hydroxylated tetragonal SrTiO3(001), SrO-ended, with 3.3 OH that bridge two Sr and 3.3 lattice OH per nm², etch step *Sr + *OH + HBr(g) → *Sr-Br + H2O(g) (HBr turning OH into H2O, with its Br going to Sr), 1.21 nm² cell
functional: r2SCAN+rVV10
remark: the surface is metastable, as it has a lower form
length of the new Sr-Br bond in the product: 3.18 Å